{"compound": "NiAs-type MoN", "space_group": "P63/mmc", "system": "(10-10) surface, ending in N over 2 Mo", "method": "DFT-r2SCAN", "specific surface energy [J/m^2]": 2.0}
{"compound": "Ba3(AsO4)2", "space_group": "R-3m", "system": "point defect F_O, site 6c at 0 0 0.33, in the growth that favours it most", "method": "r2SCAN with HSE06 band edges", "formation energy for EF in the middle of the band gap [eV]": 1.03}
{"compound": "Zn2Ge2AsP3", "space_group": "C2", "system": "Zn vacancy", "method": "r2SCAN with HSE06 band edges", "remark": "further charges may be stable", "E(0/2-) - E_VBM [eV]": 0.41, "E_CBM - E(0/2-) [eV]": 1.39}
{"compound": "CaF2", "space_group": "Fm-3m", "system": "diffusion of Ca-site Mg via Ca vacancies, fluorite-type, q=-2", "method": "DFT-HSE06", "3D migration barrier [eV]": 1.65, "max. ETS over solute jumps [eV]": 1.24}